Computed values

formula  symmetry  system  theory  remark  minimum optical phonon frequency ω_min at the Γ point (imaginary modes negative) [1/cm]
cubic MoMn2Al  Fm-3m  -3% equibiaxial strain in (001)  r²SCAN  doubtful  168.9